Simulation summary

[DFT (PBEsol)] Nb7 Ta3 [#12] (remark: without LO-TO splitting): highest Γ-point phonon frequency = 207 cm^-1
[r²SCAN+D3(BJ)] C14H8ClNO2 [#19], P = 3 GPa (remark: without LO-TO splitting): highest Γ-point phonon frequency = 3257 cm^-1
[DFT (PBEsol)] Fe1 Mo2 Te4 [#2] (remark: without LO-TO splitting): highest Γ-point phonon frequency = 305 cm^-1
[DFT (PBEsol)] Ba2AuN [R3m] (remark: without LO-TO splitting): highest Γ-point phonon frequency = 338 cm^-1